Calculated properties

compound; symmetry; system; functional; result
AlTaO4 (aluminium tantalate); -; thin film exposing the (001) face, approximately 10 Å thick, with Te on the outermost O sites; SCAN; ionization energy 4.56 eV
Ag5Al; #10; -; DFT (LDA); theoretical bandgap 0.00 eV